DFT results

We ran r²SCAN+rVV10 on the reaction O-AlMe(OiPr)* + H2O + H2O → O-Al(OH)(OiPr)* + CH4 + H2O (co-reactant's ligand exchange; following O-H* + AlMe2(OiPr) → O-AlMe(OiPr)* + CH4; the grafted Al is bonded to one O and one OH of the surface) on SiO2(101) surface (α-cristobalite) bearing 4.9 OH/nm² as single silanols (1.63 nm² cell) (remark: not checked against measurements) and found that its co-adsorption energy of both molecules before reaction, negative if bound is -1.66 eV, its E(separated products) − E(separated reactants) is -1.42 eV, its E(separated products, best site found) − E(separated reactants) is -1.51 eV, its energy of reaction from isolated reactants to adsorbed products, before any product desorbs is -2.18 eV and its E_des (both gaseous products together) is 0.76 eV.

When the etch step (*Si)(*SiH)2SiH + HF(g) + H2O(g) → (*Si)(*SiH)2SiF + H2(g) + H2O(g) (HF replacing H, with H2O as the proton's relay) on hydrogen-terminated silicon (110) with one Si-H bond per top-layer atom (1.25 nm² cell) is calculated with HSE06-D3(BJ)//r²SCAN+rVV10 with a CCSD(T) cluster correction (remark: not checked against measurements), the co-adsorption energy of the two reactant molecules (negative if bound) is -0.58 eV, the net energy change from isolated reactants to isolated products is -0.91 eV, the ΔE_rxn from isolated reactants to adsorbed products (before desorption) is -1.17 eV and the E_des (both gaseous products together) is 0.26 eV.